Calculated properties

Within HSE06, of the electrons alone, at long wavelengths, AlAgO2 in #33 is found to have a birefringence magnitude of 0.015 and a refractive index of 1.876.
Within HSE06, of the electrons alone, at long wavelengths, BiTiNbO6 in P1 is found to have a birefringence magnitude of 0.103 and a refractive index of 2.238.
Cd4TeSe3 in #215 was studied in B3LYP, of the electrons alone, at long wavelengths, where its birefringence magnitude equals 0.000 and its refractive index equals 2.597.
Within r²SCANh, of the electrons alone, at long wavelengths, Zr3SiO8 in #121 is found to have a birefringence magnitude of 0.063 and a refractive index of 2.099.